| Formula | Space group | Method | Result |
|---|---|---|---|
| O4 Sc1 V1 | P2/c, monoclinic | r2SCAN + SOC | valence-band spin splitting 0.00 meV; linear spin-splitting coefficient for holes 0.00 eV Å; conduction band spin-splitting energy 0.00 meV; CB spin-splitting coefficient α 0.00 eV Å |
| Hf1 Ni2 Ti1 | P2_1/m, monoclinic | DFT (r2SCAN) | volume-specific absorption cross-section σ_abs/V of a small sphere in H₂O (400–700 nm) 13 μm²/μm³; volume-specific absorption cross-section σ_abs/V of a small sphere in H₂O (700–1350 nm) 4.6 μm²/μm³ |